First-principles data

a-InGaZnO4 obtained at a quenching rate of 3 K ps⁻¹, O atom (bonded to 2 In and 2 Zn; 3.84 Å from the defect) at interstitial H (charge +1; as a hydroxyl; nearest metals Ga at 2.3 Å, Ga at 2.7 Å, In at 2.8 Å, Zn at 2.9 Å and In at 3.0 Å) by r2SCAN meta-GGA (remark: such values missed their lab check; a learned potential made the glass; includes a lasting rearrangement of the glass) => oxygen-17 quadrupolar coupling C_Q 2.30 MHz, quadrupolar asymmetry parameter η_Q 0.78
amorphous Ga-Zn oxide (Ga:Zn = 2:1), O atom (bonded to 3 Ga; 3.01 Å from the defect) at an O vacancy holding one H (charge +1; as H on metal; the missing O was bonded to 3 Ga; nearest metals Ga at 1.8 Å, Ga at 2.0 Å, Ga at 2.3 Å, Zn at 3.2 Å and Ga at 3.3 Å) by r2SCAN meta-GGA (remark: such values missed their lab check; a learned potential made the glass) => oxygen-17 quadrupolar coupling C_Q 6.44 MHz, quadrupolar asymmetry parameter η_Q 0.27